DFT results

hybrid DFT (HSE06) predicts that Mo₂WSTe₂Se₃ (space group No. 8) (remark: doubtful: it includes the strain energy of another functional's geometry) has a ΔH_mix relative to WMo₂SSe₅ (Cm) and WMo₂STe₅ (Cm) of 2.143 meV per atom.